Calculated properties

PBEsol on HSE06 geometries predicts that Cl on O's site next to Nb on Zr's site in monoclinic ZrO2 (P21/c) (charge 0, spin 1, on the O site with 3 Zr at a mean 2.09 Å, about C1 symmetry, nucleus: Zr with 6 O at 2.04 to 2.26 Å and 1 Cl at 2.62 Å, 3.6 Å from the atom with the most spin) (remark: hardly checked against measurements for such a metal; the isotropic part is numerically unsure by about 3 MHz; the isotropic part lacks core polarization) has a ⁹¹Zr isotropic hyperfine coupling constant of -5.26 MHz.